IrCuB (Fdd2, no. 43) / r²SCAN / density 12.62 g/cc / decomposition energy ΔEd (compound minus competing phases) -40 meV per atom / crystal binding energy relative to isolated atoms 5.95 eV/atom / density of states at the Fermi level 0.16 per eV per atom
CuSnI3 (R-3, no. 148) / HSE06+D3 / theoretical band-gap energy 2.61 eV
CsCu3S2 (P-3m1, no. 164) / r2SCAN+rVV10 / modulus of rigidity 10 GPa / elastic modulus (E) 27 GPa
Co2Al5 (P6_3/mmc, no. 194) / r²SCAN / Wulff shape elongation 1.01 / degree of flatness of the equilibrium particle shape 1 / fractional area of the dominant set of symmetry-equivalent faces on the Wulff polyhedron 26 % / average surface energy of the equilibrium crystal shape 1.78 J/m^2 / E_form (5 nm NP) -0.222 eV/atom / sphericity Ψ of the equilibrium particle shape 0.96
YPd2Cu6Au4 (Immm, no. 71) / r²SCAN / magnetic moment 0.00 μB per atom
SrSiP2 (P4_12_12, no. 92) / r²SCAN / density 3.21 g/cc / decomposition energy ΔEd (compound minus competing phases) -14 meV per atom / crystal binding energy relative to isolated atoms 4.16 eV/atom
Sn5O(AsO4)6 (R-3) / r²SCAN / B0 42 GPa
Mg32TeSe25S6 (P-6m2, no. 187), (11-20) surface plane / PBEsol / E_surf 0.75 J/m^2
Ta3Ga2N (P4_132, no. 213), (210) surface plane / r²SCAN / E_surf 2.09 J/m^2
Co20TaSe42 (R-3, no. 148), scheme: MBD-FI, parts: layers / HSE06+TS (on r2SCAN+rVV10's structures) / HSE06 exfoliation energy E_exf with TS dispersion correction 41.4 meV Å⁻²
FeRuIrGe (F-43m, no. 216) / r²SCAN / magnetic moment 1.15 μB per atom
CaCo3As8O16 (P-4b2, no. 117) / r2SCAN+U / volume 14.9 A^3/atom
CuAsSe (Pbcn, no. 60) / r²SCAN / density 5.62 g/cc / decomposition energy ΔEd (compound minus competing phases) -30 meV per atom / crystal binding energy relative to isolated atoms 3.27 eV/atom; vs experiment: density 5.5 g/cm³ (single crystal, measured density)
ZrW4Zn (P4/nmm, no. 129) / r²SCAN / density 14.65 g/cc / decomposition energy ΔEd (compound minus competing phases) 114 meV per atom / crystal binding energy relative to isolated atoms 6.52 eV/atom / density of states at the Fermi level 0.57 per eV per atom
Al8Ge (I4/mmm) / r²SCAN / modulus of rigidity 31 GPa / elastic modulus (E) 84 GPa
SrCaBN2F (Pnma, no. 62), (210) surface plane / r²SCAN / E_surf 0.61 J/m^2